{"compound": "orthorhombic Mg3S2Se (1 0 0) surface", "space_group": "Immm", "system": "5.6 Å thick film", "method": "DFT (PBEsol)", "surface energy [J/m2]": 1.08}